Calculated properties

Si-terminated HfSi(210) (lattice constants b < c < a) with adsorbed SiCl2I2; rev-vdW-DF2 (remark: a pose with a barely broken bond is lower; some starts fell apart, so it may be short-lived); minimum adsorbate–surface Cl–Hf distance: 2.74 Å; shortest adsorbate-surface Si-Si bond length: 2.62 Å; minimum adsorbate–surface I–Hf distance: 2.83 Å; longest Cl-Si bond length in the adsorbate: 2.23 Å; longest Si-I bond length in the adsorbate: 2.90 Å